Calculated properties

We ran PBE on BaSrZr2O6 (P4/mmm) and found that its calculated band gap is 3.24 eV.